Q: What does SevenNet-0 (machine-learned potential) give for gadolinium niobate (I41/amd)?
A: The average volume per atom is 16 Å³/atom.